Calculated properties

PET-OMAD-S+D3(BJ) (machine-learned potential) run on Sc₄GaN₅ [I4̄m2] finished: bulk modulus B = 153 GPa
PET-OMat-S (machine-learned potential) run on Ca₂PH [P4/nmm] finished: bulk modulus B = 51 GPa
PBEsol run on InNiGaF6 [P312] finished: bulk modulus B = 42 GPa
HSE06 run on Ag₂Se [Cmcm] finished: bulk modulus B = 22 GPa
r2SCAN run on MnCo₂Ni₉ [P4/mmm] finished: bulk modulus B = 205 GPa
PET-OMat-S (machine-learned potential) run on Fe7TlN2 [P4/mmm] finished: bulk modulus B = 144 GPa
r2SCAN run on ZrNbC₂ [P3̄m1] finished: bulk modulus B = 269 GPa
r2SCAN run on VTa₈ [I4/mmm], lattice fixed to that of VMo₈ finished: bulk modulus B = 318 GPa